We ran RPBE//rev-vdW-DF2 on the reaction RhCl3* + AlI2* → AlClI2* + RhCl2* on Al/Rh-terminated RhAl(110) (remark: a pose with a barely broken bond is lower; close to its periodic image, so may depend on the cell's size) and found that its E_act vs. separately adsorbed reactants is 0.33 eV. We ran ωB97M-V//r²SCAN+rVV10 on the reaction Y(CH3)* + F* + CH4(g) → Y(CH3)2* + HF(g) at a top Y atom (originally bonded to 8 F) on YF3(010) (1.66 nm² cell) (remark: not checked against measurements) and found that its ΔE of ligand uptake is 2.95 eV. We ran a collision-limit estimate on PBE0-D3(BJ) on the gas-phase reaction Zr(NMe2)3(OH) → Zr(NMe2)2(OH) + NMe2 (remark: not checked against measurements) and found that its log10 of the upper-bound first-order rate constant (s⁻¹) in the high-pressure limit at 200 °C is -19.6, its log10 of the upper-bound first-order rate constant (s⁻¹) in the high-pressure limit at 300 °C is -12.9 and its log10 of the upper-bound first-order rate constant (s⁻¹) in the high-pressure limit at 400 °C is -8.2. When Ag substituting for La in A-lanthanum(III) oxide is calculated with r²SCAN with HSE06 band edges (remark: such peaks were too low in GaN), the luminescence band maximum for radiative capture of an electron by the defect with charge 0 is 2.12 eV.